First-principles data

When La8AgSn2 (C2/m) is calculated with r2SCAN meta-GGA, the density of electronic states at εF is 1.04 per eV per atom.

We ran r2SCAN meta-GGA on CeCdTl (P63/mmc) and found that its density of electronic states at εF is 0.53 per eV per atom.

When MgPd3Al9 (C2/m) is calculated with r2SCAN meta-GGA, the density of electronic states at εF is 0.25 per eV per atom.

When YSn3 (I4/mmm) is calculated with r2SCAN meta-GGA, the density of electronic states at εF is 0.57 per eV per atom.

We ran r2SCAN meta-GGA on Zr2RuIr3Si4 (P-4m2) and found that its density of electronic states at εF is 0.40 per eV per atom.

We ran r2SCAN+rVV10 on HfTi2Se6 (P-31m) and found that its density of electronic states at εF is 0.053 per eV per atom.

We ran r2SCAN meta-GGA on CeRhSb (Pnma) and found that its density of electronic states at εF is 0.98 per eV per atom.

We ran r2SCAN+rVV10 on KIrP (P4/nmm) and found that its density of electronic states at εF is 0.47 per eV per atom.

We ran r2SCAN meta-GGA on Y2Ni4CuGe3 (P-4m2) and found that its density of electronic states at εF is 0.64 per eV per atom.

When La4IrIn (C2/c) is calculated with r2SCAN meta-GGA, the density of electronic states at εF is 0.74 per eV per atom.

We ran r2SCAN meta-GGA on Sc5CoPt4 (P4/mmm) and found that its density of electronic states at εF is 0.53 per eV per atom.

When ordered Ti2In2.5Al0.5 (P4/m) is calculated with r2SCAN meta-GGA, the density of electronic states at εF is 0.52 per eV per atom.

When La2Ni4In5 (Fmmm) is calculated with r2SCAN meta-GGA, the density of electronic states at εF is 0.66 per eV per atom.

When CaMg9Au2 (I4_1/amd) is calculated with r2SCAN meta-GGA, the density of electronic states at εF is 0.45 per eV per atom.

When Sr2La4P3O2 (I4/mmm) is calculated with r2SCAN+rVV10, the density of electronic states at εF is 0.19 per eV per atom.

When Pd2HfTe3 (P2_1/m) is calculated with r2SCAN+rVV10, the density of electronic states at εF is 0.63 per eV per atom.

When ErCo3P2 (Pmmn) is calculated with r2SCAN meta-GGA, the density of electronic states at εF is 0.43 per eV per atom.

When MgCu6Zn5 (Cmmm) is calculated with r2SCAN meta-GGA, the density of electronic states at εF is 0.23 per eV per atom.

We ran r2SCAN meta-GGA on HfPd7 (I4/mmm) and found that its density of electronic states at εF is 0.73 per eV per atom.

We ran r2SCAN+rVV10 on SbAs2Se6 (C2/c) and found that its density of electronic states at εF is 0.28 per eV per atom.

We ran r2SCAN meta-GGA on HfTi2Ni2Pd2As4 (Pm) and found that its density of electronic states at εF is 0.12 per eV per atom.

When Y10C3Bi4 (I4/mmm) is calculated with r2SCAN+rVV10, the density of electronic states at εF is 0.61 per eV per atom.

When Pd3SbO8 (R-3m) is calculated with r2SCAN meta-GGA, the density of electronic states at εF is 0.29 per eV per atom.

When Y2NiRh3 (R-3m) is calculated with r2SCAN meta-GGA, the density of electronic states at εF is 0.65 per eV per atom.